Calculated properties

* third transition state (TS3) in the aqueous Br2 oxidation of the Al-As bond of the Al(OH)2(H2O)-AsH2 cluster model of AlAs, 3 further explicit waters, etchant at 1 mol/L, multistep oxidation; at this point: Al-As breaks: ωB97M-V/SMD//B3LYP-D4 Al–As(leaving group) Wiberg bond index 0.33, intrinsic atomic orbital (IAO) charge on the Al center 1.47 e, leaving As atom charge (IAO) 0.49 e